Compound; Space group; Method; Result
ScTi2Ir9; P4/mmm; r2SCAN; "R(450 nm) 64 %; R(550 nm) 59 %; R(633 nm) 54 %; R(650 nm) 52 %"
C13H13AgN2O2S; P-1; r2SCAN+rVV10 shifted to the HSE06 gap; "absorption threshold for vertical transitions at α = 1 μm⁻¹ 3.97 eV; theoretical blueshift of the absorption onset from the bandgap 0.35 eV; absorption threshold for vertical transitions at α = 10 μm⁻¹ 4.75 eV; optical absorption coefficient for vertical transitions at a wavelength of 589 nm 0.00 per μm; η_max of an ideal 0.5 μm thick solar cell (direct transitions only) 0.0 %"